DFT results

Calculations on the reaction H(g) → H(surface) on initially bare CoSi2(111), ending in a Si-Co-Si trilayer, after adsorbing 16.4 H per nm² (surface unit cell of 1.10 nm²) with RPBE//r2SCAN+rVV10 (remark: not checked against measurements) yield an average ΔE of reaction over the coverage range from zero to the present coverage of -2.40 eV.
With HSE06 hybrid DFT, we obtain for a $\mathrm{N_{Si}}$-$\mathrm{Ge_{Si}}$ pair in diamond cubic elemental silicon (charge 0, spin 1/2, about C3v symmetry, nucleus: Si with 4 Si at 2.35 Å, 3.77 Å from the atom with the most spin, mean of 3 alike) (remark: sensitive to the k-mesh; the isotropic part lacks core polarization) a ²⁹Si isotropic hyperfine coupling constant of -30.3 MHz and a ²⁹Si anisotropic hyperfine parameter b (with A∥ = a + 2b) of -3.77 MHz.
With HISS, we obtain for N on O's site in amorphous In-Ga-Zn oxide (In:Ga:Zn = 3:1:1) (at an O site originally bonded to In at 2.03 Å, In at 2.06 Å, In at 2.09 Å) (remark: a learned potential made the glass; not checked against measurements, and a related check on crystals missed; a single hole may be bound too weakly; one site in one model) a donor ionization energy (+/0) of 0.65 eV, an acceptor level (0/-) below E$_c$ of 0.55 eV, a donor level (+/0) above E$_v$ of 2.36 eV and an acceptor ionization energy (0/-) of 2.46 eV.
Calculations on the wet-etch reaction in which HF in water breaks the Si-Si bond of silicon modeled as a Si(OH)$_3$-SiH$_3$ cluster (6 additional explicit H₂O, etchant at 1 mol L⁻¹, associative reaction path) with ωB97M-V/SMD//B3LYP-D4 (remark: this method missed its lab check; the change with temperature is unreliable) yield an overall free-energy barrier ΔG‡ (80 °C, largest climb from the reactants or any earlier minimum) of 82.2 kJ/mol and a log10 of the per-bond transition state theory rate in s⁻¹ at 80 °C in 1 M etchant of 0.7.
Calculations on a lone B atom on a single substrate-free layer of pristine 2D h-BN (at the transition state for permeation) with r2SCAN+rVV10 (remark: bonds of the sheet break open; changing places with one of the sheet's atoms may be far easier) yield a harmonic frequency of the adsorbate's highest mode (frozen substrate) of 1343 cm-1, an ω$_{harm}$ of the guest (2nd highest mode, fixed sheet) of 491 cm-1 and a 3rd highest harmonic vibrational frequency of the guest (sheet fixed) of 264 cm-1.
Calculations on cubic W (wolfram) (#229) (uniaxial tension along [100] superimposed on a constant hydrostatic pressure of 4 GPa, other stress components relaxed, stress and strain relative to the hydrostatic state) with r2SCAN meta-GGA (remark: not checked against measurements) yield an ideal tensile strength (ITS, first local maximum in true stress) of 33.6 GPa and an engineering tensile strain at peak stress of 15 %.
With HSE06 on r2SCAN geometries, we obtain for an O atom (bonded to 2 In and 2 Zn; 3.30 Å from the defect) (the higher in coupling of 2 such) at interstitial H (charge -1; as a hydroxyl; nearest metals In at 2.3 Å, In at 2.7 Å, Zn at 2.8 Å, In at 2.8 Å and Zn at 3.0 Å) in amorphous In-Zn mixed oxide with a molar In-to-Zn ratio of 1:1 (remark: such values missed their lab check; a learned potential made the glass; it may ionize in a larger cell; metals trap two of the electrons, and in HSE06 such forms are almost never as stable as charge +1; includes a lasting rearrangement of the glass) a ¹⁷O quadrupolar coupling constant C_Q of 2.43 MHz.
Calculations on a Zn atom (bonded to 4 O; 3.56 Å from the defect) at interstitial H (charge +1; as a hydroxyl; nearest metals Zn at 2.2 Å, Ga at 2.5 Å, In at 2.7 Å, In at 2.7 Å and In at 2.7 Å) in a-In–Ga–Zn–O with cation ratio In:Ga:Zn = 5:1:3 with r2SCAN meta-GGA (remark: such values missed their lab check; a learned potential made the glass; the structure isn't a minimum in HSE06) yield a ⁶⁷Zn quadrupolar coupling constant C_Q of 17.3 MHz and an electric-field-gradient (EFG) asymmetry η of 0.84.
Calculations on Mo (Im-3m) (in biaxial tension in (111), equal strains in the plane, free along its normal) with r2SCAN meta-GGA (remark: past the first instability in r2SCAN) yield an interatomic distance of the Mo-Mo neighbours stretched most by the load at 18% biaxial strain of 3.144 Å, an interatomic distance of the Mo-Mo neighbours stretched most by the load at 20% biaxial strain of 3.192 Å, an interatomic distance of the Mo-Mo neighbours stretched most by the load at 22% biaxial strain of 3.240 Å and an interatomic distance of the Mo-Mo neighbours stretched most by the load at 24% biaxial strain of 3.288 Å.
With LAK on r2SCAN geometries, we obtain for a Ga atom (bonded to 4 O at 1.79 to 1.91 Å) in a-In–Ga–Zn–O with cation ratio In:Ga:Zn = 1:1:4 (defect-free quenched configuration #2) (remark: such values missed their lab check; a learned potential made the glass) a C_Q(⁷¹Ga) of -18.0 MHz.
With LAK, we obtain for K2SnBi (Pbcm) (r2SCAN structure, axes c < a < b) (remark: without dispersion, so weakly bound layers or chains may lie too far apart) a ⟨v$_F$⟩ of 7.64 ×10⁵ m/s.
With RPBE//r2SCAN+rVV10, we obtain for the etch step *AlCl + *Cl → AlCl2(g) (the Al is an adatom, and takes Cl from the terrace) on (110) NiAl with 6.5 Cl nm⁻² on its terrace (surface unit cell of 0.92 nm²) (remark: not checked against measurements) an activation energy of 0.02 eV and a reverse barrier height referenced to the adsorbed products of 0.33 eV.